Calculated properties

phonons alone in r2SCAN, at 300 K predicts that LiAgGa in P63/mmc has an electron mean free path λ at room temperature (r2SCAN, with any SOC correction) of 9.1 nm and a phonon-limited electrical resistivity at room temperature of 12.14 μΩ·cm.
GW (G0W0 from r2SCAN) predicts that VSbO4 in Pbcn (start: r²SCAN) has a calculated energy gap of 3.63 eV.
r2SCAN with the coupling to phonons gives Sc2SeS in R-3m a γ (r2SCAN, with SOC correction if any) of 6.52 mJ/(mol K²).
DFT (r2SCAN) gives Hf2Al in I4/mcm a calculated energy gap of 0.00 eV.
r2SCAN+rVV10 gives Na2PdH2 in I4/mmm a bulk modulus of 32 GPa.
hybrid DFT (HSE06) gives Na2GeSe3 in P21/c a volume per atom of 27.4 Å³ per atom.
DFT (r2SCAN) predicts that hexagonal YGaO3 in P63cm has a κph,a (300 K, r2SCAN BTE) of 9.55 W/(m K), a b-axis κl at room temperature obtained by solving the BTE with the r²SCAN functional of 9.55 W/(m K), a lattice contribution to the c-axis thermal conductivity at room temperature from Boltzmann transport theory at the r2SCAN level of 14.72 W/(m K), a phonon mean free path at 50% cumulative lattice thermal conductivity at room temperature (BTE, r2SCAN) of 103.7 nm, a direction-averaged phonon thermal conductivity of the isotopically pure crystal at room temperature from the Boltzmann transport equation with r2SCAN of 11.38 W/(m K) and a r2SCAN BTE 4ph share of heat-carrying phonon scattering at room temperature of 3.0 %.
DFT (r2SCAN) predicts that inverse spinel Zn2SnO4 in P4122 (temperature: 600, carriers: holes, doping: 19) has a best-to-worst-axis S²σ ratio at 600 K from AMSET, at the hole concentration that maximises the best-axis S²σ of 1.4, a p-type zT_max at 600 K for an assumed κ_lat of 0.30, a valence-band deformation potential of 1.8 eV and an AMSET input high-frequency relative permittivity of 4.1.
fully quasi-harmonic phonons in HSE06 (with r2SCAN's k-mesh correction) gives Y2CdN in Cmcm a full-QHA orientation-averaged linear expansion coefficient αL at room temperature with the HSE06 hybrid functional of 11.8 ppm/K.
hybrid DFT (HSE06) predicts that MgAlCrS4 in Pnma (remark: with a line 88% as strong at 455 cm⁻¹) has a ν (strongest IR line, HSE06) of 489 cm-1.
r2SCAN+rVV10, harmonic gives Ge3As2O9 in P63/m a frequency of the lowest-lying optic mode at the Brillouin-zone centre (r²SCAN, imaginary taken as negative) of 48 cm-1, a highest Γ-point phonon frequency without LO-TO splitting (r2SCAN) of 933 cm-1, a lowest cell-doubling phonon frequency (r2SCAN, negative if imaginary) of -28 cm-1, a r2SCAN imaginary soft-mode frequency (most negative value, 0 if none) of -28 cm-1 and an ω_max (r2SCAN) of 953 cm-1.
r2SCAN+rVV10 gives the (20-3) facet of RbBi4Se7 in C2/m a surface formation energy of 0.33 J/m2.
r2SCAN's bands fitted to HSE06's (with spin-orbit coupling) predicts that Na2GeP2 in Ibam has a band gap used in the calculation (HSE06 with spin-orbit coupling) of 1.44 eV.
DFT (r2SCAN) gives the (111) facet of Heusler Pd2MnGe in Fm-3m a surface formation energy of 1.30 J/m2.
hybrid DFT (HSE06) predicts that Sr2ScGaO5 in Ima2 has a volume per atom of 14.2 Å³ per atom.
G0W0 from r2SCAN predicts that BaSrZr2O6 in P4/mmm (start: r²SCAN) has a minimum direct gap from r²SCAN-based G₀W₀ of 5.71 eV and a difference between the direct and fundamental band gaps (G0W0 from r2SCAN) of 0.36 eV.
the Boltzmann equation for a metal (on r2SCAN's electron-phonon coupling, with PBEsol's spin-orbit correction) predicts that Hf4CN3 in R-3m has an electron mean free path λ at room temperature (r2SCAN, with any SOC correction) of 6.0 nm, a ρph(300 K) from r2SCAN with any SOC correction of 16.43 μΩ·cm, an electrical resistivity of a square nanowire 8 nm wide at room temperature (r2SCAN, with any SOC correction) of 25.4 μΩ·cm, a r2SCAN Drude scattering time τ of electrons at room temperature, including any SOC correction of 5.5 fs, a ρ_max/ρ_min over crystal directions of 1.30 and a ρph(300 K) along the most conductive axis of 15.16 μΩ·cm.
DFT (r2SCAN) gives FeCo3Ni3 in R3 a bulk modulus of 215 GPa.
DFT (r2SCAN) gives La4SiO2 in R-3m a calculated energy gap of 0.00 eV.
DFT (r2SCAN) gives Sr4Cd3Tl in I4/mmm an E_f of -0.39 eV/atom.
DD-r2SCANH with spin-orbit coupling gives CuGa2AsSe2 in I-4m2 a calculated energy gap of 0.65 eV.
DFT-PBEsol predicts that rock salt ScAs has a shear modulus G of 57 GPa and a Young's modulus E of 143 GPa.
DFT (r2SCAN) gives Sr2SnO4 in P42/ncm a magnetic moment of 0.00 μB/atom.
r2SCAN+rVV10 predicts that Sr2Sn in Pnma has a quadrupolar splitting (QS) of tin-119 of 0.16 mm/s.
Boltzmann equation in r2SCAN+rVV10 predicts that HgZn2Se3 in Cc has a fraction of the phonon thermal conductivity carried by interband tunneling at room temperature (r2SCAN BTE) of 9.87 % and a mean fractional phonon linewidth at room temperature from r²SCAN Boltzmann transport calculations of 3.39 %.
DFT (r2SCAN) gives CaCu2In in Pmma a magnetic moment of 0.00 μB/atom.
DFT (r2SCAN) predicts that ZrSnO3 in R-3 has a calculated energy gap of 2.60 eV.
DFT (r2SCAN) predicts that Sc2UO6 in P321 (temperature: 300) has a largest eigenvalue of κ_lat (r2SCAN, phonon BTE, T = 300 K) of 3.85 W/(m K), a direction-averaged phonon thermal conductivity of the isotopically pure crystal at room temperature from the Boltzmann transport equation with r2SCAN of 3.67 W/(m K), a r2SCAN BTE 4ph share of heat-carrying phonon scattering at room temperature of 2.9 %, a phonon mean free path at 50% cumulative lattice thermal conductivity at room temperature (BTE, r2SCAN) of 31.8 nm, a κph,a (300 K, r2SCAN BTE) of 3.57 W/(m K) and a b-axis κl at room temperature obtained by solving the BTE with the r²SCAN functional of 3.57 W/(m K).
DFT (r2SCAN) predicts that Th3IrTe2 in C2/m has a mass density of 10.16 g/cc, a decomposition energy ΔEd (compound minus competing phases) of -33 meV per atom, a cohesive energy of 6.23 eV/atom and a total density of states (TDOS) at EF of 0.47 per eV per atom.
r2SCAN+rVV10 predicts that Cu2HgSnTeS3 in Cm has a γ_min for Γ-point modes with ω > 50 cm⁻¹ of -0.33, a mode Grüneisen parameter γi for the highest zone-centre optical mode of 1.51, a dω/dP of the highest Raman-active mode of 7.40 cm⁻¹ per GPa, a dω/dP of the highest-frequency Γ-point mode of 7.40 cm⁻¹ per GPa, a maximum phonon frequency ω_max at the Gamma point (no NAC) of 329 cm-1 and a bulk modulus from hydrostatic compression of 67 GPa.
Boltzmann equation in r2SCAN+rVV10 gives Mg2HgZnSe4 in I-42m a fraction of the phonon thermal conductivity carried by interband tunneling at room temperature (r2SCAN BTE) of 4.13 %, a max/min LTC anisotropy at room temperature (DFT-r2SCAN + BTE) of 1.20, a κ_lat along the lowest-conductivity axis (T = 300 K, BTE, r²SCAN) of 2.08 W/(m K), a mean fractional phonon linewidth at room temperature from r²SCAN Boltzmann transport calculations of 2.07 % and a κl,avg (300 K, phonon BTE, r2SCAN) of 2.36 W/(m K).
the bands' velocities (r2SCAN, with PBEsol's spin-orbit correction) gives CsAuCd2 in R3m a r2SCAN plasma frequency of 4.42 eV.